| Compound | Case | Theory | Remark | Nuclear quadrupole coupling constant C_Q of ⁶⁷Zn [MHz] | Electric-field-gradient (EFG) asymmetry η |
|---|---|---|---|---|---|
| amorphous Ga-Zn oxide (Ga:Zn = 1:5) | Zn atom (with a share of the trapped electrons; neighbours O at 1.96 and 1.98 Å; nearest metal Zn at 2.35 Å; 3.87 Å from the defect) at interstitial H (charge -1; as a hydroxyl; nearest metals Zn at 2.4 Å, Zn at 2.5 Å, Zn at 2.6 Å, Zn at 2.6 Å and Zn at 2.8 Å) | LAK on r2SCAN geometries | such values missed their lab check; a learned potential made the glass; it may ionize in a larger cell; metals trap two of the electrons, and in HSE06 such forms are almost never as stable as charge +1; includes a lasting rearrangement of the glass | 43.2 | 0.18 |